Calculated properties

a shorted capacitor of polar (Pca21) Hf0.5Zr0.5O2 (001) between N-ended TiN(111) electrodes, 8 cation planes thick, ordered alloy, rock-salt TiN strained to fit the film, abrupt single-domain model, polarization counted from cubic fluorite, with 1/2 O added for each outermost cation at its top interface, polarized toward the top interface; r2SCAN+rVV10 (remark: not checked against measurements; an electrode reconstructed); internal electric field along the film normal (positive along the polarization) 2.3 MV/cm